{"compound": "Ti2SnN", "space_group": "P63/mmc", "system": "Pb atom occupying a Sn lattice site, 1/8 substitution", "method": "r²SCAN", "substitution energy E_sub [eV]": 0.54}
{"compound": "Y4PdAg2Ga(10-10)", "space_group": "R-3m", "system": "4.3 Å thick layer", "method": "r²SCAN", "near-Fermi-level density of states (DOS, window half-width ≈ 0.2 eV) [states/eV per atom]": 1.002}
{"compound": "CdZn4O5", "space_group": "Imm2", "system": "N atom occupying an O lattice site (next to 2 Cd and 2 Zn), 1/15 substitution", "method": "r2SCAN+D3(BJ)-ATM", "total spin magnetic moment of the cell [Bohr magnetons]": 1, "max. atomic spin moment m_s [Bohr magnetons]": 0.599}
{"compound": "Mg2Y2AgAu3", "space_group": "I4mm", "method": "MACE-MPA-0 (machine-learned potential)", "shear sound speed (polycrystalline) [km s⁻¹]": 1.747, "Debye temperature from elastic constants [K]": 210.6}
{"compound": "Cd2ZnSSe2", "space_group": "Pm", "system": "Te substituting for Se (site 3 of 4), 1 in 8", "method": "GGA-PBEsol", "calculated largest eigenvalue gap in the neighborhood of the Fermi level [eV]": 0.543, "calculated HOMO-LUMO gap [eV]": 0.543}
{"compound": "KHS (potassium hydrogen sulfide)", "space_group": "R3m", "system": "(11-20) surface plane, 7.4 Å thick layer", "method": "GGA-PBEsol", "calculated direct band gap [eV]": 3.062}
{"compound": "Mn2Rh6B", "space_group": "Fm-3m", "method": "PET-OMat-S (machine-learned potential)", "VRH shear modulus G [GPa]": 80.25, "isotropic Young's modulus in the Voigt–Reuss–Hill (VRH) scheme [GPa]": 214.3, "C11 [GPa]": 331.1, "C12 [GPa]": 159.1, "C44 [GPa]": 76.61, "VRH Poisson's ratio": 0.335}
{"compound": "CuInGa3(010)", "space_group": "P21/m", "system": "7.8 Å thick layer", "method": "DFT-LDA", "remark": "doubtful: it includes the strain energy of another functional's geometry", "surface energy per unit area [J/m2]": 0.94}
{"compound": "Au6In", "space_group": "P4/mmm", "system": "Pb atom occupying an In lattice site, 1/4 substitution", "method": "WC", "remark": "doubtful: it includes the strain energy of another functional's geometry", "substitution energy E_sub [eV]": 1.30}
{"compound": "Sc4S(10-11)", "space_group": "R-3m", "system": "8.8 Å thick layer", "method": "PET-MAD-S 1.6 (machine-learned potential)", "remark": "doubtful: the cells may differ in a second way, such as a distortion that only some of them made, so their differences needn't come from the stated change", "surface energy per unit area [J/m2]": 1.01}
{"compound": "Nb13Pd3", "space_group": "Amm2", "system": "Mo atom occupying a Nb lattice site (site 5 of 7), 1/26 substitution", "method": "PET-OMAD-S (machine-learned potential)", "substitution energy E_sub [eV]": 0.15}
{"compound": "Pt8Cu", "space_group": "I4/mmm", "method": "EAM (force field)", "bulk modulus B_0 [GPa]": 280}
{"compound": "Hf2TiTe6", "space_group": "P-3m1", "system": "neutral Te vacancy (site 1 of 3), 36-atom cell", "method": "r2SCAN+D3(BJ)", "near-Fermi-level density of states (DOS, window half-width ≈ 0.4 eV) [states/eV per atom]": 0.390}
{"compound": "Mg2ZnS2Se", "space_group": "Cmc21", "system": "(110) surface, 12.0 Å film", "method": "HSE", "valence band maximum below the vacuum level [eV]": 7.04}
{"compound": "Hf2AsP", "space_group": "R3m", "system": "neutral As monovacancy, 52-atom supercell, referenced to the pure elements", "method": "GGA-PBEsol", "formation energy E_f [eV]": 3.82}
{"compound": "Ti3Nb13", "space_group": "Amm2", "system": "Sc atom occupying a Nb lattice site (site 3 of 7), 1/26 substitution", "method": "HSE", "remark": "doubtful: the cells may differ in a second way, such as a distortion that only some of them made, so their differences needn't come from the stated change", "substitution energy E_sub [eV]": 0.49}